Calculated properties

crystal & space group & case & method & remark & result \\
\hline
AgZn$_2$O(BO$_3$) & P2$_1$/c, #14 & element: Ag, temperature: 600, vacancies: 2 & PET-MAD, by classical dynamics & - & log₁₀ of the MD-simulated 600 K Ag ionic conductivity σ (Ag vacancy fraction 2%, universal MLIP, may be an upper limit) -1.42 S/cm; activation energy of silver self-diffusion with 2% vacancies on the silver sublattice from molecular dynamics with a universal machine-learning interatomic potential 0.35 eV \\
ScHf$_6$N & C2/c, #15 & single gold impurity atom & r2SCAN & - & Au solution enthalpy -0.50 eV; Au solution enthalpy at saturation 1.64 eV; lattice volume change per dissolved gold atom -8.1 Å³ \\
Cu$_2$MoO$_4$ & P$\bar{1}$, #2 & spin polarisation off & r2SCAN & - & E$_f$ -1.38 eV atom⁻¹ \\
BaLaAgSe3 & Cmcm & - & r2SCAN & - & optical dielectric constant calculated with r2SCAN 6.40 \\
Ag4Hg3Sn2Se9 & Cm & - & r2SCAN+rVV10 & - & average volume per atom 27.9 Å3/atom \\
La2Ni3Zn & R-3m & - & revTPSS & - & total magnetic moment per atom 0.00 μB/atom \\
K$_2$CuP$_4$O$_{12}$ & P2$_1$/c, #14 & - & r2SCAN & the magnetic order is undecided & total magnetic moment per atom 0.05 μB/atom \\
MgIn$_2$GeN$_4$ & Pmn2$_1$, #31 & - & r2SCAN & - & average volume per atom 13.6 Å3/atom \\
Mg2HfIn3 & Cmmm & - & r2SCAN & - & total magnetic moment per atom 0.00 μB/atom \\
Co2InSn & Fm-3m & (221) surface & r2SCAN & - & work function φ 4.38 eV \\
HgZn$_8$Fe$_3$(PO$_4$)$_8$ & P$\bar{1}$, #2 & - & r2SCANh & - & calculated VBM–CBM gap 2.23 eV \\
HfTi3N4 & Cmmm & dilute B solute & PBEsol & - & heat of solution of boron on the nitrogen sublattice -0.16 eV; enthalpy of solution of B substituting for N at the solubility limit 0.94 eV; relaxation volume of B on the N site 3.2 Å³ \\